Computed values

| crystal | system | theory | remark | carbon 1s ionisation energy referred to the adsorbate-free surface's vacuum level after calibration against a single measured line [eV] |
|---|---|---|---|---|
| (101) surface of α-cristobalite SiO$_2$ bearing 2.4 trimethylsiloxy and 2.4 OH groups per square nanometer | C atom (in C6H10; bonded to 2 H and 2 C; one of 2 alike) of reacted 3-hexyne (turned into C7H13 (with CH3 from the slab, on Si)), coverage = 0.61/nm2 | r2SCAN ΔSCF on r2SCAN+rVV10 geometries | its lab check passed, but had no case like this; one of several forms of this termination; other products may be lower | 289.16 |